DFT results

When SiSb4Te7 (P-3m1) (+2.4% biaxial strain in the (0001) plane) is calculated with rev-vdW-DF2, the energy relative to the unstrained structure is 7.629 meV per atom and the mean in-plane normal stress in the tension-positive convention is 1.600 GPa. When Co3PdNi4 (C2/m) (+2% biaxial strain in the (100) plane) is calculated with EAM (force field), the energy relative to the unstrained structure is 4.256 meV per atom and the mean in-plane normal stress in the tension-positive convention is 2.752 GPa.